Calculated properties

CrSi3 (space group P6222) was studied in r2SCAN, where its formation enthalpy equals -0.1 eV/atom.
Within r2SCAN+U+rVV10, MoV2O7 (space group P21) is found to have a calculated bandgap of 0.3 eV.
As measured, LiI (Fm-3m) has a density of 4.06 g/cm³ (activated scintillator) and a cohesive energy of 130 kcal/mol (heat of vaporization). Within r2SCAN, LiI (lithium iodide) (space group P63/mmc) is found to have a ρ of 4.10 g/cc, an energy above the convex hull of competing phases of 25 meV atom⁻¹ and a cohesive energy (E_coh) of 2.78 eV/atom.
Within r2SCAN+U, AuCrTiMoO6 (space group Pmmm) is found to have a largest atom-resolved magnetic moment of 2.95 Bohr magnetons, a magnetization of 0.00 T and a lowest energy among non-FM spin configurations, referenced to FM of -5 meV per magnetic atom.
NH4CrCl3 (space group Cc) was studied in HSE06, where its calculated bandgap equals 3.3 eV.
Within r2SCAN, MoLuGe (space group Amm2) is found to have a largest atom-resolved magnetic moment of 0.80 Bohr magnetons, a magnetization of 0.00 T, an absolute spin polarisation at the Fermi level of 0.00 % and a lowest energy among non-FM spin configurations, referenced to FM of -7 meV per magnetic atom.
Within HSE06, Zn2AsN3 (space group Imm2) is found to have a calculated smallest direct gap of 1.83 eV.
Within HSE06, SnPtS3 (space group R3m) is found to have a calculated bandgap of 0.0 eV.
Within r2SCAN, NiLaB (space group P213) is found to have a magnetic moment of 0.0 μB per atom.
Within r2SCAN, Ni2MoSi2 (space group Ibam) is found to have a magnetic moment of 0.0 μB per atom.
ScIn3O3 (space group P-3m1) was studied in r2SCAN, where its formation enthalpy equals -2.0 eV/atom.
Ag12CuAu3Te6S2 (space group R32) was studied in r2SCAN+rVV10, where its ρ equals 8.71 g/cc, its energy above the convex hull of competing phases equals 19 meV atom⁻¹ and its cohesive energy (E_coh) equals 3.20 eV/atom.
ScSb3S6 (space group P21/m) was studied in r2SCAN+rVV10, where its volume equals 24 A^3/atom.
Within r2SCAN+rVV10, ZrAl2S5 (space group I-4m2) is found to have a ρ of 3.13 g/cc, an energy above the convex hull of competing phases of 21 meV atom⁻¹ and a cohesive energy (E_coh) of 5.05 eV/atom.
Within derived from the RPA on the volume (on r2SCAN's orbitals), GaCo4Fe (space group C2/m) is found to have a mass density ρ within the random phase approximation (RPA) of 8.61 g/cc.
CrMn3NaSe5 (space group Ama2) was studied in HSE06, where its largest atom-resolved magnetic moment equals 4.46 Bohr magnetons, its magnetization equals 0.00 T and its lowest energy among non-FM spin configurations, referenced to FM equals -64 meV per magnetic atom.
Zr2Ba5P3 (space group P-6m2) was studied in r2SCAN, where its ρ equals 3.66 g/cc, its energy above the convex hull of competing phases equals 260 meV atom⁻¹, its cohesive energy (E_coh) equals 3.89 eV/atom and its total density of states (TDOS) at EF equals 0.49 per eV per atom.
Within r2SCAN, BaSeO6S (space group P21) is found to have a magnetic moment of 0.0 μB per atom.
Within r2SCAN+rVV10, AuRhGe2S6 (space group Pbcn) is found to have a volume of 20 A^3/atom.
TiY2N2 (space group P1) was studied in r2SCAN, where its calculated bandgap equals 0.0 eV.
Within r2SCAN, SnCo2BaN2 (space group Cmmm) is found to have a magnetic moment of 0.0 μB per atom.
Within r2SCAN, CuFe2Zr (space group R3m) is found to have a ρ of 7.83 g/cc, an energy above the convex hull of competing phases of 126 meV atom⁻¹, a cohesive energy (E_coh) of 4.77 eV/atom and a total density of states (TDOS) at EF of 0.39 per eV per atom.
Ti2MnNiN4 (space group P4/mmm) was studied in r2SCAN, where its calculated bandgap equals 0.0 eV.
CuBa2Se3 (space group P4/nmm) was studied in r2SCAN, where its volume equals 29 A^3/atom.